Calculated properties

PBE predicts that CsMg4Bi3 (space group P4/mmm) has a formation energy per atom of -0.38 eV/atom.